Crystal & Symmetry & System & Theory & Remark & Result \\
\hline
(101) facet of anatase TiO$_{2}$, fluorinated with 10.3 F per nm² & - & top Ti atom (originally bonded to 4 O and 2 F) carrying 2 I (the surface has 2 F fewer), simulation cell with a 1.16 nm² cross-section parallel to the surface & r2SCAN+rVV10 & a state may be metastable & Bader charge of the Ti atom 2.12 e; total Bader charge of the ligands -0.71 e; outward displacement of the Ti atom 0.16 Å; length of the Ti atom's shortest bond to the surface 1.93 Å; number of the Ti atom's remaining bonds to the surface 4 \\
monoclinic BiSbTe$_{3}$ & No. 10 & Ti-for-Bi substitution, alloy with an ordered atomic arrangement & r2SCAN+rVV10 & - & Bader charge of the Ti atom (defect charge +1) 1.53 e; Bader charge of the Ti atom (defect charge 0) 1.43 e \\